Calculated properties

With r²SCAN, we obtain for FePd5 [Cmmm] a magnetisation of 0.70 T and a spin polarisation at Fermi level of -66 %. With r2SCAN+rVV10, we obtain for Rb3CeSc2S6 [C2/m] a magnetisation of 0.038 T.